Simulation summary

Formula, Symmetry, System, Method, Remark, Result
Sc2Sr2O5, C2/m, -, HSE06, -, volume per atom 14.8 Å³ per atom
SnAc2At2, -, "Ge_Sn center in a sheet, 1 of 7 replaced", r²SCAN, -, CBM depth below vacuum 3.89 eV
Cu3Pt, R-3m, "(11-20) surface, thickness t = 6.6 Å", N12, doubtful: it includes the strain energy of another functional's geometry, specific surface energy 1.81 J/m2
In2ZnLaMg, I-4m2, "neutral Va_Mg center, 25-atom supercell, referenced to the pure elements", LDA, doubtful: it includes the strain energy of another functional's geometry, energy of formation 0.82 eV
ZrF4, P2_1/c, -, HSE06, -, calculated bandgap energy 7.84 eV
AlGaInSb3, P2, -, HSE06, -, calculated widest band gap in the vicinity of the Fermi level 0.933 eV; calculated energy separation between the highest filled and lowest empty states 0.933 eV
In2Al2As3Sb, Pmm2, -, HSEsol, -, calculated widest band gap in the vicinity of the Fermi level 0.920 eV; calculated energy separation between the highest filled and lowest empty states 0.920 eV
TlLiCl4, C2/m, -, MACE-MPA-0+D3(BJ) (machine-learned potential), -, ΔE_f -1.28 eV/atom
Co6SiGe2, P-62m, "Sb_Ge center, 1 of 6 replaced", r²SCAN, -, "lattice constant a 6.620 Å; c-axis lattice parameter 2.759 Å; ⟨d_NN⟩ (dopant site, 11-fold coordination) 2.606 Å; ΔV_atom/V_atom 2.432 %"
TeBr4, P-1, "neutral Li_i center, 30-atom supercell, Br-rich conditions", PBEsol+D3(BJ), doubtful: it includes the strain energy of another functional's geometry, energy of formation -2.10 eV
Pd3AuSb8, R-3, -, PBEsol, -, volume per atom 23.0 Å³ per atom
NbZr4C4, I4/m, "Ti_Zr center, 1 of 16 replaced", r²SCAN, -, substitution energy E_sub 0.30 eV
AuCuF5, C2/c, "neutral Va_F center (next to 1 Au), periodic cell with 28 atoms", r²SCAN, -, net μ_spin per cell 3 μ_B; maximum local spin moment 0.786 μ_B
ZnAl2O4 spinel, Fd-3m, "Pb substituting for Zn, 1 in 4", LDA, -, calculated widest band gap in the vicinity of the Fermi level 1.653 eV; calculated energy separation between the highest filled and lowest empty states 1.653 eV
AlRhIrMg, F-43m, "neutral Va_Al center, periodic cell with 32 atoms", r2SCAN+D3(BJ), -, N(E) within ~0.4 eV of E_F 0.413 states/eV per atom
Ba3FeSb2O6, P-3m1, -, PBEsol, not the ground state, total magnetic moment per atom 0.34 Bohr magnetons per atom